Simulation summary

BaAu2Si2 (P4/nmm)
functional: r2SCAN meta-GGA
number of 5p electrons per barium atom in filled states: 6.0
DOS-weighted average of E − EF over occupied Ba 5p states: -13.20 eV
number of 5d electrons per gold atom in filled states: 9.6
DOS-weighted average of E − EF over occupied Au 5d states: -5.27 eV
number of 3p electrons per silicon atom in filled states: 3.2
DOS-weighted average of E − EF over occupied Si 3p states: -3.17 eV

Cr5FrTe8 (C2/m)
functional: r2SCAN+rVV10
number of 3d electrons per chromium atom in filled states: 4.9
DOS-weighted average of E − EF over occupied Cr 3d states: -2.36 eV
number of 5s electrons per tellurium atom in filled states: 1.8
DOS-weighted average of E − EF over occupied Te 5s states: -11.34 eV
number of 5p electrons per tellurium atom in filled states: 4.5
DOS-weighted average of E − EF over occupied Te 5p states: -2.92 eV

ClH3O5 (P2_1/c)
functional: r2SCAN+rVV10
number of 1s electrons per hydrogen atom in filled states: 0.4
DOS-weighted average of E − E_VBM over occupied H 1s states: -8.23 eV
number of 3p electrons per chlorine atom in filled states: 1.4
DOS-weighted average of E − E_VBM over occupied Cl 3p states: -7.06 eV
number of 2p electrons per oxygen atom in filled states: 4.7
DOS-weighted average of E − E_VBM over occupied O 2p states: -3.27 eV

BaK4O12U3 (Im-3m)
functional: r2SCAN meta-GGA
number of 3p electrons per potassium atom in filled states: 6.0
DOS-weighted average of E − E_VBM over occupied K 3p states: -12.39 eV
number of 5p electrons per barium atom in filled states: 5.8
DOS-weighted average of E − E_VBM over occupied Ba 5p states: -10.07 eV
number of 6d electrons per uranium atom in filled states: 1.7
DOS-weighted average of E − E_VBM over occupied U 6d states: -3.09 eV

HfZr5Zn4 (P4/mmm)
functional: r2SCAN meta-GGA
number of 5d electrons per hafnium atom in filled states: 3.0
DOS-weighted average of E − EF over occupied Hf 5d states: -1.37 eV
number of 4d electrons per zirconium atom in filled states: 3.4
DOS-weighted average of E − EF over occupied Zr 4d states: -1.67 eV
number of 3d electrons per zinc atom in filled states: 9.9
DOS-weighted average of E − EF over occupied Zn 3d states: -7.33 eV

C18H26MgN8O10S2 (P-1)
functional: r2SCAN+rVV10
number of 1s electrons per hydrogen atom in filled states: 0.5
DOS-weighted average of E − E_VBM over occupied H 1s states: -5.92 eV
number of 3p electrons per sulfur atom in filled states: 3.8
DOS-weighted average of E − E_VBM over occupied S 3p states: -2.66 eV

In2MoO9Ra3 (P-3m1)
functional: r2SCAN meta-GGA
number of 5s electrons per indium atom in filled states: 0.5
DOS-weighted average of E − E_VBM over occupied In 5s states: -5.38 eV
number of 5p electrons per indium atom in filled states: 0.8
DOS-weighted average of E − E_VBM over occupied In 5p states: -3.63 eV
number of 4d electrons per molybdenum atom in filled states: 3.4
DOS-weighted average of E − E_VBM over occupied Mo 4d states: -4.55 eV

PdSc3 (Cmcm)
functional: r2SCAN meta-GGA
number of 3d electrons per scandium atom in filled states: 1.8
DOS-weighted average of E − EF over occupied Sc 3d states: -1.29 eV
number of 4d electrons per palladium atom in filled states: 9.3
DOS-weighted average of E − EF over occupied Pd 4d states: -3.84 eV

Na3OCl (Pm-3m)
functional: r2SCAN meta-GGA
number of 2p electrons per oxygen atom in filled states: 5.4
DOS-weighted average of E − E_VBM over occupied O 2p states: -0.28 eV
number of 3p electrons per chlorine atom in filled states: 5.7
DOS-weighted average of E − E_VBM over occupied Cl 3p states: -3.39 eV

GdCu2Ge2 (I4/mmm)
functional: r2SCAN meta-GGA
number of 4s electrons per germanium atom in filled states: 1.4
DOS-weighted average of E − EF over occupied Ge 4s states: -9.33 eV
number of 4p electrons per germanium atom in filled states: 3.2
DOS-weighted average of E − EF over occupied Ge 4p states: -3.52 eV

Ag3Cl6I2Tc (C2/m)
functional: r2SCAN+rVV10
number of 4d electrons per silver atom in filled states: 9.8
DOS-weighted average of E − EF over occupied Ag 4d states: -2.90 eV
number of 4d electrons per technetium atom in filled states: 5.2
DOS-weighted average of E − EF over occupied Tc 4d states: -3.50 eV
number of 5p electrons per iodine atom in filled states: 5.3
DOS-weighted average of E − EF over occupied I 5p states: -2.00 eV

RbBiGeO4 (P21/m)
functional: r2SCAN meta-GGA
number of 4p electrons per rubidium atom in filled states: 6.0
DOS-weighted average of E − E_VBM over occupied Rb 4p states: -9.08 eV
number of 6s electrons per bismuth atom in filled states: 1.7
DOS-weighted average of E − E_VBM over occupied Bi 6s states: -8.20 eV
number of 6p electrons per bismuth atom in filled states: 1.4
DOS-weighted average of E − E_VBM over occupied Bi 6p states: -3.30 eV

HfInKTe3 (P2_1/m)
functional: r2SCAN+rVV10
number of 5s electrons per tellurium atom in filled states: 1.7
DOS-weighted average of E − E_VBM over occupied Te 5s states: -11.27 eV
number of 5p electrons per tellurium atom in filled states: 4.6
DOS-weighted average of E − E_VBM over occupied Te 5p states: -2.83 eV

Al2BLaTc2 (P4/mmm)
functional: r2SCAN meta-GGA
number of 5d electrons per lanthanum atom in filled states: 2.1
DOS-weighted average of E − EF over occupied La 5d states: -2.40 eV
number of 4f electrons per lanthanum atom in filled states: 0.2
DOS-weighted average of E − EF over occupied La 4f states: -1.50 eV
number of 4d electrons per technetium atom in filled states: 6.2
DOS-weighted average of E − EF over occupied Tc 4d states: -2.30 eV

gallium(III) nitride
functional: r2SCAN meta-GGA
number of 4s electrons per gallium atom in filled states: 0.7
DOS-weighted average of E − E_VBM over occupied Ga 4s states: -7.27 eV
number of 4p electrons per gallium atom in filled states: 0.9
DOS-weighted average of E − E_VBM over occupied Ga 4p states: -3.34 eV
number of 2p electrons per nitrogen atom in filled states: 4.3
DOS-weighted average of E − E_VBM over occupied N 2p states: -2.84 eV

K6PbI8 (Fm-3m)
functional: r2SCAN+rVV10
number of 3p electrons per potassium atom in filled states: 6.0
DOS-weighted average of E − E_VBM over occupied K 3p states: -12.62 eV
number of 6s electrons per lead atom in filled states: 2.0
DOS-weighted average of E − E_VBM over occupied Pb 6s states: -6.54 eV
number of 6p electrons per lead atom in filled states: 1.6
number of 5p electrons per iodine atom in filled states: 5.6

Ce2N6Sr3Th (C2/m)
functional: r2SCAN meta-GGA
number of 5d electrons per cerium atom in filled states: 1.8
DOS-weighted average of E − E_VBM over occupied Ce 5d states: -1.77 eV
number of 4f electrons per cerium atom in filled states: 0.9
DOS-weighted average of E − E_VBM over occupied Ce 4f states: -0.75 eV
number of 6d electrons per thorium atom in filled states: 1.9
DOS-weighted average of E − E_VBM over occupied Th 6d states: -1.84 eV

C14H12B2F8N2O2 (P2_1/c)
functional: r2SCAN+rVV10
number of 2p electrons per oxygen atom in filled states: 4.5
DOS-weighted average of E − E_VBM over occupied O 2p states: -2.79 eV
number of 2p electrons per nitrogen atom in filled states: 3.0
DOS-weighted average of E − E_VBM over occupied N 2p states: -5.99 eV
number of 2p electrons per fluorine atom in filled states: 5.6
DOS-weighted average of E − E_VBM over occupied F 2p states: -2.89 eV

Ga2Zn4Zr3 (C2/m)
functional: r2SCAN meta-GGA
number of 4d electrons per zirconium atom in filled states: 3.4
DOS-weighted average of E − EF over occupied Zr 4d states: -1.90 eV
number of 3d electrons per zinc atom in filled states: 9.9
DOS-weighted average of E − EF over occupied Zn 3d states: -7.43 eV
number of 4s electrons per gallium atom in filled states: 1.3
DOS-weighted average of E − EF over occupied Ga 4s states: -7.03 eV

In2Mo2O7(SeO3)2·H2O (C2/c)
functional: r2SCAN meta-GGA
number of 5s electrons per indium atom in filled states: 0.5
DOS-weighted average of E − E_VBM over occupied In 5s states: -5.27 eV
number of 5p electrons per indium atom in filled states: 0.7
DOS-weighted average of E − E_VBM over occupied In 5p states: -3.74 eV
number of 4d electrons per molybdenum atom in filled states: 3.4
DOS-weighted average of E − E_VBM over occupied Mo 4d states: -3.93 eV

Mo6O24Zn7 (P-1)
functional: r2SCAN+U
number of 3d electrons per zinc atom in filled states: 9.9
DOS-weighted average of E − E_VBM over occupied Zn 3d states: -6.45 eV
number of 4d electrons per molybdenum atom in filled states: 3.4
DOS-weighted average of E − E_VBM over occupied Mo 4d states: -6.15 eV
number of 2p electrons per oxygen atom in filled states: 4.9
DOS-weighted average of E − E_VBM over occupied O 2p states: -4.88 eV

MnO4Sb (Cm)
functional: r2SCAN+U
number of 3d electrons per manganese atom in filled states: 4.9
DOS-weighted average of E − EF over occupied Mn 3d states: -4.11 eV
number of 5s electrons per antimony atom in filled states: 0.7
DOS-weighted average of E − EF over occupied Sb 5s states: -9.66 eV
number of 5p electrons per antimony atom in filled states: 1.0
DOS-weighted average of E − EF over occupied Sb 5p states: -6.50 eV

Ba2FeO6Te (C2/m)
functional: r2SCAN+U
number of 5p electrons per barium atom in filled states: 5.9
DOS-weighted average of E − E_VBM over occupied Ba 5p states: -12.23 eV
number of 3d electrons per iron atom in filled states: 6.2
DOS-weighted average of E − E_VBM over occupied Fe 3d states: -3.60 eV
number of 5s electrons per tellurium atom in filled states: 0.7
DOS-weighted average of E − E_VBM over occupied Te 5s states: -10.56 eV

Cs2KAsCl6 (Fm-3m)
functional: r2SCAN+rVV10
number of 5p electrons per cesium atom in filled states: 6.0
DOS-weighted average of E − E_VBM over occupied Cs 5p states: -6.88 eV
number of 3p electrons per potassium atom in filled states: 6.0
DOS-weighted average of E − E_VBM over occupied K 3p states: -11.92 eV
number of 4s electrons per arsenic atom in filled states: 2.0
DOS-weighted average of E − E_VBM over occupied As 4s states: -8.85 eV